TiNb2SiC4 (P3m1, No. 156)
functional: PBEsol
heat of formation: 0.01 eV per atom

SnHg2GeAs2P2 (C2, No. 5)
functional: r²SCAN
heat of formation: -0.01 eV per atom

Cu3Ir (I4/mmm, No. 139)
functional: HSE06
remark: doubtful: it includes the strain energy of another functional's geometry
heat of formation: 0.18 eV per atom

SnMn2Se4 (Cmmm, No. 65)
functional: r²SCAN
heat of formation: -0.71 eV per atom

WGe5C6 (C222, No. 21)
functional: PET-OMat-S (machine-learned potential)
heat of formation: 0.55 eV per atom

Ga4In3P6As (R3m, No. 160)
functional: optB88-vdW
remark: doubtful: it includes the strain energy of another functional's geometry
heat of formation: -0.30 eV per atom

Al4Cu4W3Cr (I4mm, No. 107)
functional: r²SCAN
heat of formation: -0.07 eV per atom

Zn2FeZr3 (P4/mmm, No. 123)
functional: r²SCAN
heat of formation: -0.24 eV per atom

HgNa2Cs2As2 (R-3m, No. 166)
functional: BLYP+D3(BJ)
heat of formation: -0.41 eV per atom

NaS3 (sodium hexasulfide) (Imm2, No. 44)
functional: MS0
remark: doubtful: it includes the strain energy of another functional's geometry
heat of formation: -0.47 eV per atom

Pd2Nb3Zr5 (Amm2, No. 38)
functional: vdW-DF3-opt2
heat of formation: -0.14 eV per atom

ordered Ga0.5Al0.5As (Pmn2_1, No. 31)
functional: LDA
heat of formation: -0.40 eV per atom

MoHfN (P4/nmm, No. 129)
functional: PBEsol
heat of formation: -1.26 eV per atom

Ga2BaAs2 (R-3m, No. 166)
functional: PET-OMat-S (machine-learned potential)
heat of formation: -0.60 eV per atom

HfZr3P2 (I4mm)
functional: PET-OMAD-S (machine-learned potential)
heat of formation: -1.08 eV per atom

InYSc6O12 (R-3, No. 148)
functional: MACE-MPA-0 (machine-learned potential)
heat of formation: -3.39 eV per atom

Mo3SnS6Te2 (P3m1, No. 156)
functional: BEEF-vdW
heat of formation: -0.46 eV per atom

PbSnRh4Fe2 (Cmmm, No. 65)
functional: GAM
remark: doubtful: it includes the strain energy of another functional's geometry
heat of formation: -0.29 eV per atom

AgCaSrSb (F-43m, No. 216)
functional: MACE-MPA-0 (machine-learned potential)
heat of formation: -0.68 eV per atom

AuK3S2 (R-3c, No. 167)
functional: r²SCAN+D3(BJ)-ATM
remark: doubtful: it includes the strain energy of another functional's geometry
heat of formation: -1.18 eV per atom

ZrTi2Ni3Si3 (P3m1)
functional: HSE06
heat of formation: -0.85 eV per atom

PbSnSi4C2Ge4 (Cm, No. 8)
functional: HSE06
remark: doubtful: it includes the strain energy of another functional's geometry
heat of formation: 0.35 eV per atom

AuIrPdTi (I-4m2, No. 119)
functional: revTPSS
remark: doubtful: it includes the strain energy of another functional's geometry
heat of formation: -0.47 eV per atom

In2NiPd (Fm-3m, No. 225)
functional: BEEF-vdW
heat of formation: -0.25 eV per atom